DFT results

| crystal | space group | method | remark | magnetization M [μ_B/atom] |
|---|---|---|---|---|
| Ho4NiGa12 | Im-3m, cubic | r²SCAN | 4f moments left out | 0.00 |
| BaCr2P2 | I4/mmm, tetragonal | r²SCAN | - | 0.00 |
| Ca4Ti3O10 | Pbca | r²SCAN | - | 0.00 |
| Tl12CuIn13Se26 | R3, rhombohedral | r²SCAN | - | 0.00 |
| WSe2 | C2/m, monoclinic | r2SCAN+rVV10 | - | 0.00 |
| Zn2InOF5 | P21 | r2SCAN+rVV10 | - | 0.00 |
| delafossite CuScO2 | R-3m, rhombohedral | r²SCAN | - | 0.00 |
| La3AgIn2Se8 | Cmc21, orthorhombic | r²SCAN | - | 0.00 |
| LiBe2BO4 | I-42m, tetragonal | r²SCAN | - | 0.00 |
| Pd3S | Cmcm | DFT-LDA | - | 0.00 |
| Tl2ZrSe3 | P21/m, monoclinic | r²SCAN | - | 0.00 |
| Cs2Pd3PtSe6 | R-3m | r²SCAN | - | 0.00 |
| Y3Ge7 | C2/m | r²SCAN | - | 0.00 |
| LuS2 | P21/c, monoclinic | vdW-DF3-opt2 | - | 0.00 |
| 10H-SiC | P3m1, trigonal | r²SCAN | - | 0.00 |
| B6TeO12 | R-3 | r²SCAN | - | 0.00 |
| ZnMn3O7 | R-3 | r²SCAN | the magnetic order is undecided | 0.82 |
| Pt7Ga | Fm-3m, cubic | r²SCAN | - | 0.00 |
| WMoTe4 | P-6m2, hexagonal | HSE06+D3 | - | 0.00 |
| Mo2O3(PO4)2 | Pc | r2SCAN+U | - | 0.00 |
| PaRhGe | Pnma, orthorhombic | r²SCAN | - | 0.00 |
| BiGaTe | R-3m, rhombohedral | r2SCAN+rVV10 | - | 0.00 |
| MgBe7O8 | P3m1, trigonal | r²SCAN | - | 0.00 |
| fcc Fe23B6 | - | r²SCAN | - | 1.97 |